Formula, Symmetry, System, Method, Average volume per atom [A^3/atom]
Sn2Ge2SeSTe2, Pm, 1 + 1 superlattice, MACE-MPA-0 (machine-learned potential), 28.0